* Cu in place of one Si atom 0.4 Å below the Si-terminated TaSi2(10-12) surface: rev-vdW-DF2 height of Cu above the clean surface's top atoms -0.33 Å, displacement of Cu from the lattice site 0.14 Å, distance from Cu to the nearest Si 2.49 Å, distance from Cu to the nearest Ta 2.67 Å, Bader charge of Cu -0.29 e, largest displacement of a host atom 0.07 Å
* Cu_Si defect 3.3 Å beneath the Ni/Si-terminated (010) surface of NiSi, axes b < a < c: rev-vdW-DF2 height of Cu above the clean surface's top atoms -3.25 Å, displacement of Cu from the lattice site 0.08 Å, distance from Cu to the nearest Ni 2.41 Å, distance from Cu to the nearest Si 2.51 Å, Bader charge of Cu 0.03 e, largest displacement of a host atom 0.21 Å